Within HSE06, a nitrogen self-interstitial next to yttrium at the aluminum position in wurtzite AlN in P6₃mc, #186 (charge +2, spin 1/2, about C1 symmetry) is found to have a total aluminum spin population of 0.07 electrons, a total nitrogen spin population of 0.92 electrons and a total yttrium spin population of 0.01 electrons. Platinum at the aluminum position in corundum (Al₂O₃) (charge -2, spin 1/2, about C1 symmetry) was studied in r2SCAN on HSE06 geometries (remark: this charge is never the stable one), where its total aluminum spin population equals 0.02 electrons, its total oxygen spin population equals 0.28 electrons and its total platinum spin population equals 0.70 electrons.